First-principles data

crystal; symmetry; case; theory; remark; compression modulus [GPa]
cubic CrAl; Pm3̄m, cubic; -; MACE-MPA-0 (machine-learned potential); -; 118
tetragonal CaLaFe₄Si₄; P4/mmm, tetragonal; at the lattice parameters of CaLaFe₄Ge₄; SevenNet-0 (machine-learned potential); -; 44
cubic Rb₂NbI₆; Fm3̄m, cubic; -; PET-MAD-S 1.6 (machine-learned potential); -; 12
cubic Cs₂SbF₆; Fm3̄m, cubic; -; PBEsol; -; 14
Co7Ga; I4/mmm; -; MACE-MPA-0 (machine-learned potential); -; 182
cubic HfBi; P2₁3, cubic; -; PET-OMAD-S (machine-learned potential); -; 100
tetragonal ZrFeC₂; P4/nmm, tetragonal; -; PBEsol; -; 271
triclinic Ta₂Nb₂Ru₅Co; P1̄, triclinic; -; PBEsol; doubtful: it relaxed to a cell whose proportions differ from the given one's by over 8%; 268